With GGA-PBEsol, we obtain for Al1 Ga4 In1 N6 (Cmm2, #35) (remark: doubtful: it includes the strain energy of another functional's geometry) a mixing energy relative to AlGa2N3 and InGa2N3 in the Fmm2 structure of -83.75 meV/atom.